With r2SCAN, we obtain for the (100) Sc6MgRu5 surface (Immm) a specific surface energy of 1.8 J/m^2.
Calculations on AlSiSe3 (P-31m) with G0W0 with spin-orbit coupling yield a calculated band gap Eg of 2.9 eV.
Calculations on the (10-1) double perovskite Ca2CrWO6 surface with r2SCAN yield a specific surface energy of 1.2 J/m^2.
With HSE06+D3, we obtain for Pb7HgTi12O32 (Cm) a volume per atom of 13 Å³ per atom.